Q: What does ωB97M-V/SMD//B3LYP-D4 with no outer waters give for aqueous [Y(NO3)(H2O)7]²⁺ (capped square antiprismatic, singlet, ligand bound by 2 O; ligand, in any protonation state: nitrate)?
A: The partial charge on Y from IAO population analysis is 1.45 e, the total IAO charge on coordinated NO$_3$ is -0.68 e, the average intrinsic atomic orbital (IAO) charge per coordinated water molecule is 0.18 e and the IAO charge on the most positive H is 0.435 e.